{"compound": "rhombohedral Pb2CdSnTe4", "space_group": "R-3m", "method": "HSE06", "volume [Å³/atom]": 32.2}